Q: What does MACE-MPA-0 (machine-learned potential) give for the Bi_Pb defect (next to 5 S and 1 Se) in Pb₄S₃Se (Cmmm) (on 1 of 16 sublattice sites)?
A: The substitution energy is 0.6 eV.

Task: estimate the r2SCAN+rVV10 result for Sc substituting for Au in TiAu2 (I4/mmm) (1 in 18) (remark: doubtful: it includes the strain energy of another functional's geometry).
Answer: substitution energy 0.6 eV